Simulation summary

unsupported (010) nanosheet comprising 6 cationic layers of orthorhombic Pca21-Hf0.5Zr0.5O2, polar axis [001], Hf planes alternating with Zr planes, NH-for-O substitution at a coverage of 2 per 27 Å² on each surface by r²SCAN+rVV10 (remark: not checked against measurements) => bulk-referenced out-of-plane strain between cation planes 3 and 4 (labeled from the surface, two-face average) -0.7 %